DFT results

reaction Ti(CH3)Cl3(g) + 7/2 SiH4(g) → TiSi2(s) + 3/2 SiCl2(g) + 13/2 H2(g) + CH4(g)
functional: RPBE//rev-vdW-DF2
remark: this method missed its lab check, putting depositions too far uphill
reaction energy without zero-point or thermal corrections: 1.13 eV
reaction free energy at 200 °C with each gas at 1 bar: -1.36 eV
reaction free energy at 300 °C with each gas at 1 bar: -1.85 eV
reaction free energy at 400 °C with each gas at 1 bar: -2.34 eV

gaseous CH2FI, name: fluoroiodomethane
functional: ωB97M-V//ωB97X-D3(BJ)
I 5p component of the MO emptied upon vertical ionization: 96 %
RMS radius of the vertically ionized orbital: 1.5 Å

HF₂⁻-mediated Ge–Si bond scission in the SiGe model cluster Ge(SiH₃)₂F-SiH₃ in water, 3 additional explicit water molecules, 1 M etchant, direct pathway without adduct formation
functional: B3LYP-D4/C-PCM
remark: this method missed its lab check; ωB97M-V's barriers for Ge and SiGe are far above those from measured etch rates
ΔG at 25 °C from the lower to the upper of the two points defining the ωB97M-V barrier: 164.0 kJ/mol

H-terminated Si₀.₅Ge₀.₅(100)-(2×1) with one H per dimer atom, etch step (*Ge)(*Si)Si(OH)2 + H2O(g) → (*Si)Si(OH)3 + *GeH (H2O breaking the Si-Ge back bond; once the site has reacted with 1 H2O), at the Si that starts bonded to O at 1.64, O at 1.65, Si at 2.36 and Ge at 2.40 Å, whose 2.40 Å bond breaks, 1.22 nm² cell
functional: r2SCAN+rVV10
remark: this method missed its lab check on barriers; one random arrangement of the alloy
activation energy Ea with respect to the adsorbed reactant state: 1.11 eV
ETS (relative to separated reactants): 0.60 eV
reverse activation barrier: 1.30 eV

amorphous Si3N4 with 4.3 NH2 and 4.3 NH per nm², carrying the product of N-H* + Ru(C6H6)(chd) → N-Ru(C6H6)(chd·H)*, reaction Ru(C6H6)(chd·H)* + H2 → Ru(chd·H)(H2)* + C6H6 (with the co-reactant's H-H bond parted), surface cell area 1.16 nm², p = 10 Pa
functional: transition-state theory on r2SCAN+rVV10
remark: not checked against measurements; a lower path may exist; its edge-sharing tetrahedra may be unusually reactive; one patch of a glass that a learned potential made; the precursor's own reaction is doubtful; the slab has a lower form
Ea(from adsorbed state, 250 °C) in the Arrhenius rate law: 0.43 eV
log10(ν / s⁻¹) of the reaction out of the adsorbed state at 250 °C: 11.3
log10 of the surface reaction rate constant relative to the adsorbed state, k in s⁻¹, T = 250 °C: 7.1
log10 of the reverse rate constant in s⁻¹ at 250 °C: 5.7
log10 of the fraction of impinging molecules that react at 250 °C: -5.6

CH₃(ads) on Cu(111)
functional: rev-vdW-DF2
vibrational zero-point energy change accompanying adsorption: 0.11 eV
Bader charge on the adsorbate (net): -0.30 e
work function change upon adsorption at one adsorbate per 0.9 nm²: -0.35 eV
ω_max of the adsorbate (harmonic): 2922 1/cm

bare Ru(0001) versus amorphous SiO2 with 4.1 OH per nm², initial uptake of tricarbonyl(trimethylenemethane)ruthenium after the inhibitor CF3COOH (100 Pa; a layer with a one-molecule gap in each cell wherever it stays), precursor at 10 Pa
functional: transition-state theory on rev-vdW-DF2//r2SCAN+rVV10 (no better than guessing on published processes)
remark: this method missed its lab check on sticking probabilities; first steps on ideal surfaces, not a film's selectivity; one patch of a glass that a learned potential made; the reference surface relaxed to a lower form; the slab has a lower form; this approach missed its lab check on selectivity
log10 of the ratio of the uptake rate on Ru(0001) to that on SiO₂ at 150 °C: -25.4

In-Zn-O in the amorphous phase (In:Zn at. ratio 1:1), O atom (bonded to 4 In; 3.83 Å from the defect) at an O vacancy (charge 0; the missing O was bonded to 3 In and 1 Zn; nearest metals Zn at 1.9 Å, In at 2.1 Å, In at 2.2 Å, In at 2.7 Å and Zn at 3.3 Å)
functional: HSE06 on r2SCAN geometries
remark: such values missed their lab check; a learned potential made the glass; the structure isn't a minimum in HSE06; it may ionize in a larger cell
oxygen-17 quadrupolar coupling C_Q: -2.02 MHz

amorphous Al₂O₃ with 7.2 F atoms/nm², Ga atom (in C2H6Ga; bonded to 2 C, and to F of the surface) of reacted GaMe3 (split into C2H6Ga (on F) and CH3 (on Al)), adsorbed at a surface density of 0.90 × 10¹⁴ per cm²
functional: r2SCAN ΔSCF on r2SCAN+rVV10 geometries
remark: its lab check passed, but had no case like this; one small patch, and a learned potential made the glass; the surface is metastable, as it has a lower form; its calibration, in a metal, may not carry over; other products may be lower
Ga 2p3/2 core ionization energy (relative to the vacuum level of the surface with no adsorbate, calibrated using one experimental peak): 1125.54 eV

the aqueous conversion of [HfF4(H2O)2] (octahedral, singlet) to [HfF4(H2O)3] (capped trigonal prismatic, singlet), balanced by liquid water
functional: PBE0-D3(BJ)/SMD//B3LYP-D4 with no outer waters
remark: not checked against measurements
change in standard Gibbs free energy at 25 °C: 21.5 kJ/mol

In-Zn-O in the amorphous phase (In:Zn at. ratio 1:2), Zn atom (bonded to 4 O; 3.80 Å from the defect) at an O vacancy holding one H (charge +1; as H on metal; the missing O was bonded to 2 In and 2 Zn; nearest metals Zn at 1.9 Å, In at 2.1 Å, In at 2.3 Å, Zn at 2.9 Å and Zn at 3.5 Å)
functional: r²SCAN
remark: not checked against measurements; a learned potential made the glass; without the cell's charged background, about 0.2 eV higher per unit of positive charge; with the core hole its sign may differ
initial-state contribution to the Zn 1s binding energy shift from the average over Zn atoms in the defect-free film: 0.08 eV
Zn 1s binding energy shift in the initial-state approximation, relative to the same atom without the defect: 0.04 eV

Si(100)-p(2×2) (clean, buckled dimers), C atom (bonded to H, O and 2 C) of intact adsorbed iPrOH, adsorbed at a surface density of 0.85 × 10¹⁴ per cm²
functional: r2SCAN ΔSCF on r2SCAN+rVV10 geometries
remark: not checked against measurements
initial-state part of the C 1s shift (relative to C bonded to H, O and 2 C in gaseous iPrOH): 2.19 eV